Within DFT (LDA), monoclinic C₆H₆IP (P2₁/m) (remark: doubtful: it includes the strain energy of another functional's geometry) is found to have a formation enthalpy of 0.03 eV atom⁻¹. Within r²SCAN+SOC, monoclinic Sn₄Cu₂Ag (C2/m) (remark: doubtful: it includes the strain energy of another functional's geometry) is found to have a formation enthalpy of 0.10 eV atom⁻¹. Within DFT-HSE06, PbGe3S4 (Pmmm) (remark: doubtful: it includes the strain energy of another functional's geometry) is found to have a formation enthalpy of -0.17 eV atom⁻¹. Within DFT-r2SCAN, monoclinic InRuSe₄ (P2₁/c) is found to have a formation enthalpy of -0.38 eV atom⁻¹. Within SevenNet-0 (machine-learned potential), hexagonal Au₃Pt₂Y₃ (P-62m) is found to have a formation enthalpy of -1.04 eV atom⁻¹. Within optB88-vdW, hexagonal MoW₂S₆ (P-6m2) (remark: doubtful: it includes the strain energy of another functional's geometry) is found to have a formation enthalpy of -1.04 eV atom⁻¹. Pb2SnS3 (Immm) (started as Immm) was studied in DFT (LDA), where its formation enthalpy equals -0.58 eV atom⁻¹. Within DFT-PBEsol, orthorhombic ZrAl₄GeO₁₀ (Amm2) is found to have a formation enthalpy of -2.83 eV atom⁻¹. Within RPA@r²SCAN, SrNiSeO6 (P312) is found to have a formation enthalpy of -1.43 eV atom⁻¹. Within MACE-MPA-0 (machine-learned potential), orthorhombic Pd₆FeMn₂ (Fmmm) (remark: not the ground state) is found to have a formation enthalpy of -0.18 eV atom⁻¹. Within r²SCAN+D3(BJ), monoclinic C₁₀H₄Cl₂N₄S₄ (P2₁/c) is found to have a formation enthalpy of 0.07 eV atom⁻¹. Within DFT-HSE06, hexagonal Pt₂W₃ (P6₃/mmc) (remark: doubtful: it includes the strain energy of another functional's geometry) is found to have a formation enthalpy of 0.79 eV atom⁻¹. Within DFT (LDA), monoclinic Si₄CSn₃ (Cm) (remark: doubtful: it includes the strain energy of another functional's geometry) is found to have a formation enthalpy of 0.36 eV atom⁻¹. trigonal Mo₃TaSe₇Te (P3m1) was studied in HSE06+D3(BJ) (remark: doubtful: it includes the strain energy of another functional's geometry), where its formation enthalpy equals -0.71 eV atom⁻¹. trigonal ordered Hg₀.₃₇₅Cd₀.₆₂₅S₀.₈₇₅Se₀.₁₂₅ (P3m1) was studied in DFT (LDA) (remark: doubtful: it includes the strain energy of another functional's geometry), where its formation enthalpy equals -0.50 eV atom⁻¹. Within mBEEF, Cd4Pd2GaAl (P-6m2) (remark: doubtful: it includes the strain energy of another functional's geometry) is found to have a formation enthalpy of -0.39 eV atom⁻¹.